DFT results

With r2SCAN, we obtain for tetragonal Ti$_{5}$Mn$_{4}$Sn (P4/mmm) a mean net atomic charge of Ti from Bader analysis of 0.98 e, a mean net atomic charge of Mn from Bader analysis of -0.97 e and a mean net atomic charge of Sn from Bader analysis of -0.99 e.

Calculations on trigonal K$_{3}$MgV$_{2}$F$_{9}$ (P$\bar{3}$m1) with r2SCAN+U yield a mean net atomic charge of K from Bader analysis of 0.89 e, a mean net atomic charge of Mg from Bader analysis of 1.79 e, a mean net atomic charge of V from Bader analysis of 1.61 e and a mean net atomic charge of F from Bader analysis of -0.86 e.

Calculations on orthorhombic ReP$_{3}$ (Pnma) with r2SCAN yield a mean net atomic charge of Re from Bader analysis of 0.50 e and a mean net atomic charge of P from Bader analysis of -0.17 e.

Calculations on tetragonal Hf$_{2}$Ir$_{2}$Sn (P4/mbm) with r2SCAN yield a mean net atomic charge of Hf from Bader analysis of 1.77 e, a mean net atomic charge of Ir from Bader analysis of -1.73 e and a mean net atomic charge of Sn from Bader analysis of -0.07 e.

Calculations on triclinic MgGaSn (P$\bar{1}$) with r2SCAN yield a mean net atomic charge of Mg from Bader analysis of 1.53 e, a mean net atomic charge of Ga from Bader analysis of -0.90 e and a mean net atomic charge of Sn from Bader analysis of -0.63 e.

With r2SCAN+rVV10, we obtain for orthorhombic RbLiTl$_{2}$Se$_{2}$ (Pmc2$_{1}$) a mean net atomic charge of Rb from Bader analysis of 0.77 e, a mean net atomic charge of Li from Bader analysis of 0.87 e, a mean net atomic charge of Tl from Bader analysis of 0.41 e and a mean net atomic charge of Se from Bader analysis of -1.23 e.

Calculations on orthorhombic La$_{2}$AuScTe$_{5}$ (Cmc2$_{1}$) with r2SCAN+rVV10 yield a mean net atomic charge of La from Bader analysis of 1.71 e, a mean net atomic charge of Au from Bader analysis of -0.48 e, a mean net atomic charge of Sc from Bader analysis of 1.67 e and a mean net atomic charge of Te from Bader analysis of -0.92 e.

Calculations on LiSbBr4 (P2/m) with r2SCAN+rVV10 yield a mean net atomic charge of Li from Bader analysis of 0.91 e, a mean net atomic charge of Sb from Bader analysis of 1.41 e and a mean net atomic charge of Br from Bader analysis of -0.58 e.

With r2SCAN, we obtain for orthorhombic Sc$_{3}$Fe$_{2}$RhGe$_{3}$ (Amm2) a mean net atomic charge of Sc from Bader analysis of 1.56 e, a mean net atomic charge of Fe from Bader analysis of -0.06 e, a mean net atomic charge of Rh from Bader analysis of -1.02 e and a mean net atomic charge of Ge from Bader analysis of -1.19 e.

Calculations on tetragonal BaAgGaSn$_{2}$ (I$\bar{4}$m2) with r2SCAN yield a mean net atomic charge of Ba from Bader analysis of 1.29 e, a mean net atomic charge of Ag from Bader analysis of -0.43 e, a mean net atomic charge of Ga from Bader analysis of -0.13 e and a mean net atomic charge of Sn from Bader analysis of -0.36 e.

With r2SCAN, we obtain for rhombohedral CaSc$_{2}$Au$_{4}$Al (R$\bar{3}$m) a mean net atomic charge of Ca from Bader analysis of 1.40 e, a mean net atomic charge of Sc from Bader analysis of 1.63 e, a mean net atomic charge of Au from Bader analysis of -1.54 e and a mean net atomic charge of Al from Bader analysis of 1.49 e.

With r2SCAN+rVV10, we obtain for Rb2MgGeTe4 (I-42m) a mean net atomic charge of Rb from Bader analysis of 0.78 e, a mean net atomic charge of Mg from Bader analysis of 1.60 e, a mean net atomic charge of Ge from Bader analysis of 0.46 e and a mean net atomic charge of Te from Bader analysis of -0.90 e.

Calculations on monoclinic Sb$_{4}$O$_{5}$Br$_{2}$ (P2$_{1}$/c) with r2SCAN yield a mean net atomic charge of Sb from Bader analysis of 1.95 e, a mean net atomic charge of O from Bader analysis of -1.30 e and a mean net atomic charge of Br from Bader analysis of -0.67 e.

With r2SCAN, we obtain for monoclinic Ca$_{5}$Ga$_{4}$ (C2/m) a mean net atomic charge of Ca from Bader analysis of 1.30 e and a mean net atomic charge of Ga from Bader analysis of -1.63 e.

With r2SCAN+rVV10, we obtain for orthorhombic SO$_{2}$ClF (Pca2$_{1}$) a mean net atomic charge of S from Bader analysis of 3.48 e, a mean net atomic charge of Cl from Bader analysis of -0.14 e, a mean net atomic charge of O from Bader analysis of -1.32 e and a mean net atomic charge of F from Bader analysis of -0.71 e.

With r2SCAN, we obtain for AgSbF6 (Fm-3m) a mean net atomic charge of Ag from Bader analysis of 0.92 e, a mean net atomic charge of Sb from Bader analysis of 3.39 e and a mean net atomic charge of F from Bader analysis of -0.72 e.